Crystal & Space group & Theory & Result \\
\hline
(110)-oriented CsCl-type AlPd surface & - & r²SCAN & CO adsorption energy (r2SCAN) -0.49 eV \\
(010)-oriented Sn$_4$La$_3$ surface & Cmcm & the study of adsorption in HSE06 (starting from r2SCAN's structures) & O adsorption energy (HSE06) -1.396 eV \\
(11$\bar{2}$6)-oriented Al$_6$MnTa$_6$ surface & R$\bar{3}$m & r²SCAN & surface energy σ 2.36 J m-2 \\
Ag$_3$CsSe$_2$ & C2/m & r²SCAN & heat of formation -0.54 eV per atom \\
(111)-oriented ordered Ga$_{0.25}$Al$_{0.75}$ surface & Pm$\bar{3}$m & r²SCAN & work function Φ 4.06 eV \\
(103)-oriented SnIn$_2$CdAs$_4$ surface & I$\bar{4}$2m & RPBE & surface energy σ 0.41 J m-2 \\
(001)-oriented ZnNbTi$_2$ surface & I4/mmm & RPA, on RPBE's structures & RPA adsorption energy of CO -3.30 eV \\
In$_3$ScTe$_6$ & R3 & r2SCAN+rVV10 & heat of formation -0.59 eV per atom \\